Pd₈GeBi₂ (space group C2/m) was studied in r2SCAN meta-GGA, where its D(EF) with spin-orbit interaction equals 0.35 per eV per atom.
Within r2SCAN meta-GGA, K₃CdNp₂O₉ (space group P3̄m1) is found to have a D(EF) with spin-orbit interaction of 0.74 per eV per atom.
Sc₂Rh₃Ir₃B₄ (space group P2/m) was studied in r2SCAN meta-GGA, where its D(EF) with spin-orbit interaction equals 0.28 per eV per atom and its cohesive energy per atom with spin-orbit coupling (SOC) equals 6.34 eV atom⁻¹.
Within r2SCAN meta-GGA, Y4Au10Cd3 (space group Cmce) is found to have a D(EF) with spin-orbit interaction of 0.41 per eV per atom.
Within r2SCAN meta-GGA, ordered Hf₀.₅Ti₀.₅Ni (space group P2₁/m) is found to have a D(EF) with spin-orbit interaction of 0.61 per eV per atom and a cohesive energy per atom with spin-orbit coupling (SOC) of 5.40 eV atom⁻¹.
AcPd₃Au₂ (space group P6/mmm) was studied in r2SCAN meta-GGA, where its D(EF) with spin-orbit interaction equals 0.34 per eV per atom.
Within r2SCAN meta-GGA, HfZrTiNi₂Pd₂As₄ (space group Pm) is found to have a D(EF) with spin-orbit interaction of 0.13 per eV per atom.
MnAuAsO (space group P4/nmm) was studied in r2SCAN meta-GGA, where its D(EF) with spin-orbit interaction equals 0.41 per eV per atom.
BaAg2SnSb2 (space group P-3m1) was studied in r2SCAN+rVV10, where its D(EF) with spin-orbit interaction equals 0.07 per eV per atom.
Within r2SCAN meta-GGA, Ti₄Ta₂C₃S₃ (space group C2/c) is found to have a D(EF) with spin-orbit interaction of 0.37 per eV per atom and a cohesive energy per atom with spin-orbit coupling (SOC) of 6.71 eV atom⁻¹.
La₃Rh₇Ir₂ (space group R3̄m) was studied in r2SCAN meta-GGA, where its D(EF) with spin-orbit interaction equals 0.94 per eV per atom and its cohesive energy per atom with spin-orbit coupling (SOC) equals 5.62 eV atom⁻¹.
BaAuGe (space group P6₃/mmc) was studied in r2SCAN meta-GGA, where its D(EF) with spin-orbit interaction equals 0.77 per eV per atom.